First-principles data

Calculations on the recoil ejection of Br from the surface of H-terminated Si(111) (initially one H per surface Si) with 0.9 H atoms per nm² replaced by Br (one trajectory with 4.775 eV imparted along the outward normal to the topmost atom, Br, held to the surface by 1 Br-Si bond, 1.15 nm² surface cell at 0 K) with r2SCAN molecular dynamics yield a potential energy change at 16.19 fs of 0.79 eV, a potential energy change at 33.79 fs of 1.75 eV, a potential energy change at 55.79 fs of 2.73 eV, a potential energy change at 82.19 fs of 3.56 eV and a potential energy change at 115.19 fs of 3.86 eV.